Calculated properties

Calculations on the reaction NH3(g) → NH2* + H* (dissociative adsorption) at the two atoms of one dimer (bare As and bare As) on clean GaAs(001)-c(4×4)β (the dimer is the middle one of its block, 1.28 nm² cell) with r2SCAN+rVV10 yield a transition-state interatomic distance of the N–As bond made in the reaction of 2.00 Å, a transition-state interatomic distance of the H–As bond made in the reaction of 1.62 Å, a TS bond length of the N–H bond that is cleaved of 1.70 Å and a lower limit of the transition-state imaginary frequency of 942 cm⁻¹.